1. monoclinic Nb3W9S16Cl2Te6 [Cm, no. 8], distant dopant pair: r2SCAN (remark: doubtful: it includes the strain energy of another functional's geometry) interaction energy of the pair (negative for attraction) -1.167 eV
2. Pd7PtGe4Si4 [Fmm2], middle pair: r2SCAN+D3(BJ) (remark: doubtful: it includes the strain energy of another functional's geometry) interaction energy of the pair (negative for attraction) 0.011 eV
3. monoclinic Ba3AlSb2SO8 [Cm, no. 8], intermediate defect pair: r2SCAN+SOC (remark: doubtful: it includes the strain energy of another functional's geometry) interaction energy of the pair (negative for attraction) -1.526 eV
4. monoclinic Pd6Se7Cl [Pm, no. 6], two solute atoms near each other: HISS (remark: doubtful: it includes the strain energy of another functional's geometry) interaction energy of the pair (negative for attraction) 0.115 eV
5. monoclinic CdAg5Al10 [Cm, no. 8], distant dopant pair: SCAN+rVV10 (remark: doubtful: it includes the strain energy of another functional's geometry) interaction energy of the pair (negative for attraction) -0.200 eV
6. Hf7NbRh2Zn2 [Cm], close pair: HISS (remark: doubtful: it includes the strain energy of another functional's geometry) interaction energy of the pair (negative for attraction) -0.142 eV
7. Sc9NbGe6 [P1], middle pair: HSE06 (remark: doubtful: it includes the strain energy of another functional's geometry) interaction energy of the pair (negative for attraction) 0.006 eV
8. monoclinic Sn2Pb19S15Se6 [Cm, no. 8], distant dopant pair: HISS (remark: doubtful: it includes the strain energy of another functional's geometry) interaction energy of the pair (negative for attraction) -0.008 eV
9. monoclinic Sr4CaB3PN5 [Pm, no. 6], intermediate defect pair: PBEsol (remark: doubtful: the cells may differ in a second way, such as a distortion that only some of them made, so their differences needn't come from the stated change) interaction energy of the pair (negative for attraction) -1.240 eV
10. triclinic YSc6InSiN7 [P-1, no. 2], intermediate defect pair: PBEsol interaction energy of the pair (negative for attraction) -0.472 eV
11. rhombohedral La2Nb25C27 [R-3m, no. 166], distant dopant pair: PET-OMat-S (machine-learned potential) interaction energy of the pair (negative for attraction) -0.210 eV
12. Nb2Si25C27 [I-4m2], middle pair: HSE06 (remark: doubtful: it includes the strain energy of another functional's geometry) interaction energy of the pair (negative for attraction) -0.253 eV
13. Y9Sn3PTe5 [C2], close pair: HSE06 (remark: doubtful: it includes the strain energy of another functional's geometry) interaction energy of the pair (negative for attraction) 0.035 eV
14. monoclinic Be6Cd2Zn4Te11Br [Cm, no. 8], intermediate defect pair: r2SCAN+D4 (remark: doubtful: it includes the strain energy of another functional's geometry) interaction energy of the pair (negative for attraction) -1.262 eV
15. Rb9BaCu2Sb4 [P1], far pair: HSE06 (remark: doubtful: it includes the strain energy of another functional's geometry) interaction energy of the pair (negative for attraction) -1.463 eV
16. monoclinic ordered Cs1.75K0.25CdPb [Cm, no. 8], intermediate defect pair: LDA (remark: doubtful: it includes the strain energy of another functional's geometry) interaction energy of the pair (negative for attraction) -0.004 eV